Simulation summary

When GaAlSb2 (space group R3m) is calculated with r²SCAN, the net moment is 0.00 μB per atom. We ran r2SCAN+rVV10 on iron monocarbide (FeC) (space group #216) and found that its volume is 9.3 Å³ per atom.